Within r2SCAN, K on C's site in C (Fd-3m) (remark: the spin is unsure) is found to have a number of unpaired spins in charge state +1 of 2, a number of unpaired spins in charge state 0 of 1, a number of unpaired spins in charge state -1 of 2, a number of unpaired spins in charge state -2 of 1, an on-site magnetic moment of K in the +1 charge state, integrated over the PAW sphere of 0.36 μB and an on-site magnetic moment of K in the 0 charge state, integrated over the PAW sphere of 0.14 μB.
The reaction [C2H3O2]* + Ta(NMe2)5 → NMe2* + [C2H3O2]Ta(NMe2)4 (Ta(NMe2)5 = pentakis(dimethylamido)tantalum) at a full inhibitor layer of acetic acid (bound by AcOH + OH* → C2H3O2* + H2O; 3.4 per nm²) on a-SiO2 with an OH site density of 4.1 sites/nm² (1.45 nm² periodic slab, gas held at 10 Pa) was studied in transition-state theory on ωB97M-V//r2SCAN+rVV10 (remark: not checked against measurements; from a constrained structure, not a true saddle; one patch of a glass that a learned potential made; the slab has a lower form; with estimated vibrations), where its log10 of the site-normalized net reaction rate in s⁻¹ at 150 °C, with competing channels neglected equals -19.8, its log10 of the site-normalized net reaction rate in s⁻¹ at 250 °C, with competing channels neglected equals -17.0 and its log10 of the site-normalized net reaction rate in s⁻¹ at 350 °C, with competing channels neglected equals -15.0.